First-principles data

## monoclinic hafnium oxide (space group P21/c, monoclinic), (V_Hf–V_O) defect complex, charge -1, spin 1/2, on the O site with 3 Hf at a mean 2.08 Å, about C1 symmetry, nucleus: O with 2 Hf at 2.12 to 2.19 Å, with the most spin
PBEsol on HSE06 geometries results
remark: this charge is never the stable one
isotropic ¹⁷O HFCC: -27.5 MHz
anisotropic part b of the ¹⁷O hyperfine interaction (A∥ = a_iso + 2b): -104 MHz
oxygen-17 quadrupole coupling constant (QCC): -11.8 MHz
∫(ρ↑ − ρ↓) dV over the atom's Voronoi cell: 0.715 electrons

## alpha-quartz silica (space group P3221, trigonal), (As_Si–H_i) defect complex, charge +1, spin 1/2, about C1 symmetry, nucleus: O with 1 Si at 1.66 Å and 1 As at 1.71 Å, 1.71 Å from the atom with the most spin
DD-PBE0 on HSE06 geometries results
remark: this charge is never the stable one
isotropic ¹⁷O HFCC: -40.4 MHz
anisotropic part b of the ¹⁷O hyperfine interaction (A∥ = a_iso + 2b): -20.2 MHz
oxygen-17 quadrupole coupling constant (QCC): -8.32 MHz
∫(ρ↑ − ρ↓) dV over the atom's Voronoi cell: 0.103 electrons